{"formula": "clean Cu(111) vs. a-Si3N4 bearing 4.3 NH2/nm² and 4.3 NH/nm²", "case": "initial uptake of tetrakis(tert-butoxo)hafnium after the inhibitor pyridine (100 Pa; a full layer wherever it stays), partial pressure of the precursor: 10 Pa", "xc": "transition-state theory on r2SCAN+rVV10 (no better than guessing on published processes)", "remark": "this method missed its lab check on sticking probabilities; first steps on ideal surfaces, not a film's selectivity; one patch of a glass that a learned potential made; the limits are for a further step that takes 1 s or no time; the slab has a lower form; this approach missed its lab check on selectivity; uptake on Cu(111) is rough", "lower limit of log10 r_uptake(Cu(111)) − log10 r_uptake(Si3N4) at 350 °C": -1.1, "upper bound on log10 of the uptake-rate ratio, Cu(111) to Si3N4, at 350 °C": 2.6}